{"formula": "Ca4CdSnPb", "sg": "R-3m", "case": "2 + 2 superlattice", "xc": "WC", "DOS near EF (about ±0.4 eV) [states/eV per atom]": 0.273}
{"formula": "CdHgTe2", "sg": "P4/mmm", "case": "3 + 3 superlattice", "xc": "AM05", "DOS near EF (about ±0.4 eV) [states/eV per atom]": 0.452}
{"formula": "Mo6MgCd", "sg": "Pm-3", "case": "1 + 1 superlattice", "xc": "OFR2", "remark": "doubtful: the average over energy may be far from the value at the Fermi level itself, and can even change the other way", "DOS near EF (about ±0.4 eV) [states/eV per atom]": 0.588}
{"formula": "Ta3Pt", "sg": "Pm-3n", "xc": "TPSS", "DOS near EF (about ±0.4 eV) [states/eV per atom]": 0.991}
{"formula": "AlCo2", "sg": "Fd-3m", "xc": "LDA", "DOS near EF (about ±0.4 eV) [states/eV per atom]": 1.323, "spin polarization P close to the Fermi level [%]": -29.35, "largest atomic spin magnetic moment [Bohr magnetons]": 0.954}
{"formula": "AuCO3", "sg": "R-3c", "xc": "r2SCAN", "DOS near EF (about ±0.4 eV) [states/eV per atom]": 0.507}
{"formula": "FePd2Ag", "sg": "P4/mmm", "xc": "PBEsol", "DOS near EF (about ±0.4 eV) [states/eV per atom]": 0.708, "spin polarization P close to the Fermi level [%]": -51.92, "largest atomic spin magnetic moment [Bohr magnetons]": 2.974, "MAE per atom (> 0 for easy axis) [meV per atom]": -0.043, "magnetocrystalline anisotropy constant K (K > 0 for an easy axis) [MJ/m³]": -0.475, "orbital moment m_orb of the most strongly magnetic element [Bohr magnetons]": 0.064}
{"formula": "Hf3Zr3GeBi2", "sg": "P3", "case": "2 + 2 superlattice", "xc": "r2SCAN", "DOS near EF (about ±0.4 eV) [states/eV per atom]": 0.641}
{"formula": "Au8CuAgIn2", "sg": "Pmmm", "case": "1 + 1 superlattice", "xc": "HSE12s", "DOS near EF (about ±0.4 eV) [states/eV per atom]": 0.256}
{"formula": "TiIrRh", "sg": "P2/m", "case": "1 + 1 superlattice", "xc": "vdW-DF2", "DOS near EF (about ±0.4 eV) [states/eV per atom]": 0.716}
{"formula": "Ti4CoCuAl4", "sg": "P4mm", "case": "2 + 2 superlattice", "xc": "GAM", "DOS near EF (about ±0.4 eV) [states/eV per atom]": 0.818}
{"formula": "ε-Ag3Sn", "sg": "Pmmn", "xc": "BEEF-vdW", "DOS near EF (about ±0.4 eV) [states/eV per atom]": 0.270}